A Pt$_{\mathrm{Se}}^{0}$ center (site 1 of 4) in trigonal SnPt$_3$Se$_8$ in P-3m1 (36-atom cell, μ$_i$ = μ$_i$(pure element)) was studied in SCAN+rVV10 (remark: doubtful: it includes the strain energy of another functional's geometry), where its formation energy equals 1.1 eV.

Within PBEsol, a Va$_{\mathrm{Ge}}^{0}$ center (next to 6 Ge, 2 Nb, 3 Si and 3 Ti) in monoclinic TiSiNbGe$_3$ in C2 (36-atom cell, μ$_i$ = μ$_i$(pure element)) is found to have a formation energy of 1.7 eV.

Within N12, a Va$_{\mathrm{Tl}}^{0}$ center in rhombohedral TlTaF$_6$ in R-3 (32-atom cell, μ$_i$ = μ$_i$(pure element)) (remark: doubtful: it includes the strain energy of another functional's geometry) is found to have a formation energy of 4.5 eV.

A Ga$_{\mathrm{Te}}^{0}$ center (site 2 of 4) in trigonal In$_3$GaTe$_2$Se$_2$ in P3m1 (48-atom cell, μ$_i$ = μ$_i$(pure element)) was studied in LDA (remark: doubtful: it includes the strain energy of another functional's geometry), where its formation energy equals 2.5 eV.

A neutral Se-on-Te antisite in KAcSeTe in R3m (28-atom cell, from the pure elements) was studied in SevenNet-0 (machine-learned potential), where its formation energy equals -0.7 eV.

A neutral vanadium-on-Nb antisite in rhombohedral VTa$_3$NbC$_5$ in R3m (40-atom cell, μ$_i$ = μ$_i$(pure element)) was studied in r2SCAN, where its formation energy equals 0.4 eV.

Within HSE06, a Va$_{\mathrm{Se}}^{0}$ center (next to 3 Ba, 1 Pb and 2 Sr) in monoclinic Ba$_2$SrPbSe$_4$ in P2/m (32-atom cell, μ$_i$ = μ$_i$(pure element)) is found to have a formation energy of 4.3 eV.

A Va$_{\mathrm{Li}}^{0}$ center (6-fold site) in rhombohedral Li$_4$SrBi$_2$ in R-3m (49-atom cell, μ$_i$ = μ$_i$(pure element)) was studied in r2SCAN, where its formation energy equals 1.4 eV.

Within PET-MAD-S 1.6 (machine-learned potential), a neutral In-on-Pt antisite (next to 1 Hf, 3 In, 4 Pt and 3 Sc) in ScHfPt4In2 in P-6m2 (32-atom cell, from the pure elements) is found to have a formation energy of 1.2 eV.

Within PET-OMAD-S (machine-learned potential), a neutral Al-on-Au antisite (site 3 of 3) in Ba2Au4AlGe3 in P-4m2 (30-atom cell, from the pure elements) is found to have a formation energy of 0.7 eV.

A Va$_{\mathrm{As}}^{0}$ center (next to 4 Ga) in tetragonal InGa$_4$BAs$_6$ in P-4m2 (24-atom cell, μ$_i$ = μ$_i$(pure element)) was studied in r²SCAN+rVV10, where its formation energy equals 3.4 eV.

A neutral Co-on-Fe antisite in Fe2IrCo5 in I4/mmm (32-atom cell, from the pure elements) was studied in PBEsol, where its formation energy equals 0.4 eV.

A Va$_{\mathrm{Zr}}^{0}$ center (15-fold site) in monoclinic Zr$_{10}$NiSnSb$_4$ in C2 (32-atom cell, μ$_i$ = μ$_i$(pure element)) was studied in HSE06 (remark: doubtful: it includes the strain energy of another functional's geometry), where its formation energy equals 2.4 eV.

Within SG4, a Va$_{\mathrm{Ru}}^{0}$ center (next to 4 Al and 4 Ta) in trigonal TiTa$_2$Ru$_6$Al$_3$ in P-3m1 (36-atom cell, μ$_i$ = μ$_i$(pure element)) (remark: doubtful: it includes the strain energy of another functional's geometry) is found to have a formation energy of 3.0 eV.

Within PBEsol, a Va$_{\mathrm{Ga}}^{0}$ center (site 1 of 4) in monoclinic Ga$_2$AlN$_3$ in Pm (48-atom cell, μ$_i$ = μ$_i$(pure element)) is found to have a formation energy of 7.6 eV.

A neutral Pd-on-Ti antisite in Ti4PdS8 in I-4m2 (26-atom cell, from the pure elements) was studied in r2SCAN, where its formation energy equals 3.8 eV.

A neutral Pt vacancy (4-fold site) in Sr2Pt3AuGe4 in P-4m2 (30-atom cell, from the pure elements) was studied in PET-OMAD-S (machine-learned potential), where its formation energy equals 1.1 eV.

A B$_{\mathrm{i}}^{0}$ center in cubic NbPdCu$_4$ in F-43m (24-atom cell, μ$_i$ = μ$_i$(pure element)) was studied in r²SCAN+SOC (remark: doubtful: it includes the strain energy of another functional's geometry), where its formation energy equals 1.5 eV.

Within LDA, a neutral Y vacancy in YAlSi in P31m (54-atom cell, from the pure elements) (remark: doubtful: it includes the strain energy of another functional's geometry) is found to have a formation energy of 3.3 eV.

A Va$_{\mathrm{Fe}}^{0}$ center in cubic Cu$_3$FeSe$_4$ in P-43m (32-atom cell, μ$_i$ = μ$_i$(pure element)) was studied in MACE-MPA-0 (machine-learned potential), where its formation energy equals 1.9 eV.

Within MACE-MPA-0 (machine-learned potential), a neutral N interstitial in Li4Ca3Si2N6 in C2/m (30-atom cell, from the pure elements) is found to have a formation energy of 1.7 eV.

Within SevenNet-l3i5 (machine-learned potential), a Va$_{\mathrm{Cd}}^{0}$ center (site 2 of 3) in trigonal CdZnS$_2$ in P3m1 (36-atom cell, μ$_i$ = μ$_i$(pure element)) is found to have a formation energy of 3.2 eV.

Within r2SCAN, a neutral Au vacancy in RbAu3Si in R3 (35-atom cell, from the pure elements) is found to have a formation energy of 0.3 eV.

Within vdW-DF2, a Sb$_{\mathrm{Al}}^{0}$ center in monoclinic Ga$_2$Al$_2$P$_3$Sb in C2 (32-atom cell, μ$_i$ = μ$_i$(pure element)) is found to have a formation energy of 2.9 eV.

Within PBEsol, a Va$_{\mathrm{Ca}}^{0}$ center in tetragonal CaCoGa$_6$ in P4/mmm (32-atom cell, μ$_i$ = μ$_i$(pure element)) is found to have a formation energy of 2.7 eV.

A neutral S vacancy in Y2CS in R-3m (28-atom cell, from the pure elements) was studied in PET-OMat-S (machine-learned potential), where its formation energy equals 4.0 eV.

A Va$_{\mathrm{Fe}}^{0}$ center (site 4 of 4) in cubic Fe$_{15}$Co in Pm-3m (32-atom cell, Fe-rich growth conditions) was studied in PBEsol, where its formation energy equals 2.5 eV.

A Se$_{\mathrm{S}}^{0}$ center in monoclinic FeSeS in P2$_1$/c (24-atom cell, μ$_i$ = μ$_i$(pure element)) was studied in HSE06, where its formation energy equals 0.4 eV.

Within PBEsol, a Va$_{\mathrm{Ge}}^{0}$ center in tetragonal HfCuGeSi in P4/nmm (32-atom cell, μ$_i$ = μ$_i$(pure element)) is found to have a formation energy of 1.7 eV.

A neutral Sn-on-Ge antisite (site 4 of 5) in Sn2Ge5Se2Te5 in Cm (42-atom cell, from the pure elements) was studied in PET-MAD-S 1.6 (machine-learned potential), where its formation energy equals -0.4 eV.

A neutral Si vacancy in CaZnSi in P63/mmc (24-atom cell, from the pure elements) was studied in r2SCAN, where its formation energy equals 2.2 eV.

A B$_{\mathrm{i}}^{0}$ center in tetragonal YRhAu$_2$ in P4/mmm (32-atom cell, μ$_i$ = μ$_i$(pure element)) was studied in TM (remark: doubtful: it includes the strain energy of another functional's geometry), where its formation energy equals 0.9 eV.